When C replacing Al complexed with Si replacing Al in sapphire (Al₂O₃) (charge +1, spin 1/2, about C3 symmetry, nucleus: Al with 6 O at 1.80 to 2.14 Å, 3.12 Å from the atom with the most spin, mean of 3 alike) is calculated with HSE (remark: the isotropic part lacks core polarization), the isotropic ²⁷Al hyperfine coupling a is 15.7 MHz and the axial ²⁷Al hyperfine coupling b (A∥ = a + 2b) is 1.48 MHz.

When a Ge-site vacancy in α-quartz GeO₂ in P3₁21 (total magnetic moment 0 μB for q = 0 and 1 μB for q = -1, metastable configuration at q = 0) is calculated with DD-r2SCAN (remark: it has rearranged away from the named sites; one charge is never the lowest (negative U)), the mass-weighted displacement ΔQ between the charge states (0/-1) is 19.56 amu^½ Å and the largest displacement of an atom between the charge states (0/-1) is 1.75 Å.

We ran GGA-PBEsol on the band of the symmetric Si-C stretch of CH3 bonded to Si (one mode per cell) at the reacting site after the step O-H* + SiMe3(NMe2) → O-SiMe3* + HNMe2 on amorphous InGaZnO4 with 6.9 OH per nm² (1.2 nm² cell) (remark: not checked against measurements; one small patch, and a learned potential made the glass; the product may have lower forms) and found that its infrared intensity (per cell, field normal to the surface) is 0.6 km/mol.

We ran HSE on interstitial O near the interface of amorphous Al2O3 on amorphous In3GaZn2O8 (3.6 Å into the amorphous Al2O3 from interface 1, bonded to 1 Al + 1 In + 1 O at charge +1, bonded to 3 Al at charge -2) (remark: one site in one model; a metastable level; not converged with the cell's size; this method missed its lab check; includes rebonding) and found that its mass-weighted displacement ΔQ between the charge states (-1/-2) is 14.2 amu^½ Å.